Simulation summary

low-cristobalite SiO$_{2}$(101) with 4.9 single silanol groups per square nanometre, reaction O-W(NtBu)2(NMe2)* + O3 → O-W(NtBu)2(NMeCH2-OOOH)* (oxidant's insertion; following O-H* + W(NtBu)2(NMe2)2 → O-W(NtBu)2(NMe2)* + HNMe2; the grafted W is bonded to one O of the surface), 1.63 nm² cell by HSE06-D3(BJ)//r²SCAN+rVV10 (remark: not checked against measurements; an electron probably moves on adsorption; the surface has already gained unpaired spins) => energy of adsorption before reaction, with negative values for bound states -0.57 eV
clean (110) surface of tungsten, band of the C-H stretch of CH3 bonded to N (the lower in wavenumber of 2 such; 2 modes per cell) at the reacting site after the step SiMe3(NMe2) → SiMe3* + NMe2*, 1.1 nm² cell by r²SCAN+rVV10 (remark: such values missed their lab check in r2SCAN+rVV10; the product may have lower forms) => harmonic frequency ω of the band's lowest-frequency mode 2863 cm^-1, highest harmonic frequency in the band 2884 cm^-1
an extra F atom in amorphous Cu50Ta50, mean over cells by r²SCAN on a learned potential's geometries (remark: a learned potential made the glass; too high, as those sites weren't relaxed in DFT) => median relative site energy vs. the most stable site, other sites only 1.29 eV
aqueous cleavage of the Si-Si bond of SiF2-Si on an edge of a ten-atom cage cut from silicon and capped with H, as on a (100) face (a cluster model of silicon) by acid hydrolysis with H3O⁺, 3 further explicit waters, etchant at 1 mol/L, associative path by LC-ωPBE-D3(BJ)/SMD//B3LYP-D4 (remark: this method missed its lab check; the change with temperature is unreliable; rough, as its top isn't a saddle; probably too high, as the hydronium must stay beside the bond) => log10 of the pseudo-first-order Eyring rate constant per bond in s⁻¹ at 80 °C and 1 mol/L etchant -11.8, log10 of the pseudo-first-order Eyring rate constant per bond in s⁻¹ at 160 °C and 1 mol/L etchant -9.3